Compound  Space group  System  Method  Remark  Result
cristobalite-like germanium diselenide  I-42d  B_i  DD-RSH-CAM  -  r_min(B–Se), charge state q = +3 2.14 Å; r_min(B–Se), charge state q = 0 1.90 Å; r_min(B–Se), charge state q = -1 1.90 Å
β-silicon nitride  -  Ta_i, charge -2, spin 1/2, about C1 symmetry, nucleus: Si with 4 N at 1.78 to 1.83 Å, 2.58 Å from the atom with the most spin  DD-PBE0 on HSE06 geometries  a lower, rearranged state exists; the isotropic part lacks core polarization  ²⁹Si isotropic hyperfine coupling constant 14.6 MHz; anisotropic ²⁹Si hyperfine constant b (A∥ = a + 2b) -0.71 MHz
silicon  -  Al_i, charge +2, spin 1/2, about Td symmetry, nucleus: Si with 4 Si at 2.35 to 2.36 Å, 9.73 Å from the atom with the most spin, mean of 12 alike  DFT-HSE06  -  atomic spin population (Voronoi partitioning) 0.004 electrons; PAW-sphere p spin population of the atom 0.001 electrons
surface reaction CH3CO_ads → CH3C_ads + O_ads on single-crystal Ir(111)  -  -  rev-vdW-DF2  not checked against measurements  reaction energy with each species adsorbed separately -0.20 eV
surface reaction CH3CH(CH2)NC(ads) + O(ads) → CH3C(CH2)NC(ads) + OH(ads) on Ni(111)  -  -  optB88-vdW//rev-vdW-DF2  the same calculation in rev-vdW-DF2 missed its lab check  Ea relative to separately adsorbed reactants 1.00 eV
reaction Sc(Me-amd)* → Sc(CH3NC(CH3)NCH2)* + H* on Sc/Si-terminated ScSi(010) (axes c < a < b)  -  Me-amd: N,N'-dimethylacetamidinate  r²SCAN+rVV10//rev-vdW-DF2  this method puts whole depositions too far uphill; the program warned about an electronic state  reaction energy with each species adsorbed separately 0.11 eV
polar Pca2₁ orthorhombic Hf0.5Zr0.5O2  -  (011) thin film under +1% biaxial strain, one quasirandom Hf16Zr16O64 supercell  DFT-PBEsol  not checked against measurements  calculated E_gap 4.0 eV
HfSiO4  I41/amd  P on Si's site next to interstitial H, charge 0, Cs symmetry  RPBE at r²SCAN's lattice  -  P–H bond length at the defect 1.397 Å
clean (0001) surface of ruthenium  -  HfI4 adsorbed on a full inhibitor layer of trimethoxy(propyl)silane (bound by Si(nPr)(OMe)3 → SiC6H15O3* + ½ H2; 1.9 per nm²), slab cell with a surface area of 1.57 nm²  rev-vdW-DF2//r²SCAN+rVV10  not checked against measurements  energy of molecular adsorption, with negative values meaning bound -0.61 eV
the aqueous cleavage of the Ge-H bond of Ge(SiH3)2F-H (a cluster model of SiGe) by HF2⁻  -  3 further explicit waters, etchant at 1 mol/L, direct path with no adduct  ωB97M-V/SMD//B3LYP-D4  this method missed its lab check; the change with temperature is unreliable; ωB97M-V's barriers for Ge and SiGe are far above those from measured etch rates  Δ‡G at 80 °C (greatest increase from the reactants or any preceding local minimum) 124.1 kJ/mol; log10(k_Eyring/s⁻¹) per bond at 80 °C with 1 mol/L etchant -5.5
Mg+Ta co-substituted rocksalt AlN (cation-site fractions: 25% Mg, 12.5% Ta)  -  zero pressure, one Al30Mg12Ta6N48 SQS  HSE06 on r²SCAN+rVV10 geometries  this method missed its lab check  calculated E_gap (counting any defect levels) 2.4 eV
α-cristobalite SiO2(101) with 4.9 single silanols per nm²  -  Zr atom (in Cl2HOZr; bonded to O and 2 Cl, and to 2 O of the surface) of the adsorbed product of the step O-ZrCl3* + H2O → O-ZrCl2(OH)* + HCl (earlier: ZrCl4 binds at O-H and loses Cl as HCl), coverage 0.61 per nm²  r²SCAN ΔSCF on r²SCAN+rVV10 geometries  not checked against measurements; the product may have lower forms; less sure for a transition metal in a compound  ΔBE(Zr 3d5/2) vs. gas-phase ZrCl4 (reference Zr bonded to 4 Cl) -1.41 eV; ΔBE_initial(Zr 3d5/2) vs. Zr bonded to 4 Cl in ZrCl4(g) -1.07 eV; final-state effect on the Zr 3d5/2 core-electron binding energy shift from Zr bonded to 4 Cl in gaseous ZrCl4 -0.34 eV